Simulation summary

1. amorphous SiO2 with 4.1 OH per nm², bis(cyclopentadienyl)dimethylhafnium adsorbed, 1.45 nm² cell: transition-state theory on rev-vdW-DF2//r2SCAN+rVV10 (remark: not checked against measurements; one patch of a glass that a learned potential made; the slab has a lower form) Arrhenius activation energy of molecular desorption (250 °C) 0.96 eV, log10 of the rate constant of molecular desorption in s⁻¹ (150 °C) 6.6, log10 of the rate constant of molecular desorption in s⁻¹ (250 °C) 8.9, log10 of the rate constant of molecular desorption in s⁻¹ (350 °C) 10.3, log10 of the rate constant of molecular desorption in s⁻¹ (450 °C) 11.4